LAK on r2SCAN geometries predicts that Mn-doped SiGe (F-43m, 3.7×10²⁰ cm⁻³, 1.56% of Si sites substituted) (ordered alloy, periodic array of neutral dopants, at the undoped r2SCAN lattice, no spin-orbit coupling) (remark: not checked against measurements; the valence band edge is ill-defined) has a mean energy of the minority-spin Mn d level in the conduction band (above the valence band edge) of 1.82 eV, a bottom of the minority-spin Mn d level in the conduction band (above the valence band edge) of 1.36 eV, a top of the minority-spin Mn d level in the conduction band (above the valence band edge) of 2.23 eV, a filling of the minority-spin Mn d level in the conduction band of 0.0 % and a share on Mn of the minority-spin Mn d level in the conduction band of 44 %. r²SCAN gives heavily manganese-doped 3C-SiC (F-43m, doping concentration 1.5×10²¹ cm⁻³, 3.12% Si-site substitution) (periodic array of neutral dopants, at the undoped r2SCAN lattice, no spin-orbit coupling) (remark: not checked against measurements) a mean energy of the minority-spin Mn d level in the conduction band (above the valence band edge) of 2.94 eV, a bottom of the minority-spin Mn d level in the conduction band (above the valence band edge) of 2.30 eV, a top of the minority-spin Mn d level in the conduction band (above the valence band edge) of 3.97 eV, a filling of the minority-spin Mn d level in the conduction band of 0.0 % and a share on Mn of the minority-spin Mn d level in the conduction band of 66 %.